- orthorhombic Rb₂CuVS₄ (Fddd, no. 70): PBE volumetric mass density 3.07 g cm⁻³, formation energy with respect to competing phases -25 meV/atom, cohesive energy 3.89 eV per atom
- triclinic Tl₂CuBeF₆ (P1̄, no. 2): r2SCAN volume 15.4 Å³ per atom
- orthorhombic Cs₂SiSb₂ (Ibam, no. 72): HSE06 computed minimum direct energy gap 1.60 eV
- tetragonal VMoBr₆ (P4₂/m, no. 84): r2SCAN computed minimum direct energy gap 0.92 eV
- Ti5CuAs3 (P63/mcm): PBE total magnetic moment per atom 0.00 μB per atom
- monoclinic La₃SbTe₃ (Cc, no. 9): r²SCAN+rVV10 volumetric mass density 6.79 g cm⁻³, cohesive energy 5.09 eV per atom
- Sr2CuO2Br (R-3m): r²SCANh enthalpy of formation -2.30 eV per atom
- hexagonal Cs₃Fe₂F₉ (P6₃/mmc, no. 194): r²SCAN+U volumetric mass density 4.09 g cm⁻³, formation energy with respect to competing phases 18 meV/atom
- orthorhombic Mn₂BC (Cmcm, no. 63): r2SCAN enthalpy of formation -0.17 eV per atom
- trigonal CoAlWO₆ (P312, no. 149): r2SCAN volume 9.3 Å³ per atom
- tetragonal Li₃BAs₂Se₈ (P4̄, no. 81): DD-r²SCANH with spin-orbit coupling DD-r2SCANH minimum direct gap minus fundamental gap 0.00 eV
- tetragonal LiMnAs (P4/nmm, no. 129): HSE06 computed minimum direct energy gap 1.92 eV
- tetragonal RbCuCrF₆ (I4̄m2, no. 119): r²SCAN+U volume 14.2 Å³ per atom
- Cs2AgAuCl6 (I4/mmm): HSE06 total magnetic moment per atom 0.00 μB per atom
- HfSe2 (P63mc): PBE total magnetic moment per atom 0.00 μB per atom
- orthorhombic CuRh₂O₆ (Pnnm, no. 58): r2SCAN volumetric mass density 6.65 g cm⁻³, formation energy with respect to competing phases 61 meV/atom, cohesive energy 4.29 eV per atom